First-principles data

Task: estimate the DFT (PBEsol) result for Zn2Pt6N [No. 123].
Answer: B0 224 GPa

Q: What does HSE06 hybrid DFT give for NiLa2O2 [No. 139] (remark: doubtful: the cell is unstable against strain in DFT)?
A: The B0 is 99 GPa.

Task: estimate the SevenNet-l3i5 (machine-learned potential) result for GaInSe2 [No. 9].
Answer: B0 19 GPa

Q: What does Stillinger-Weber (force field) give for Zn5S3Te2 [No. 160]?
A: The B0 is 104 GPa.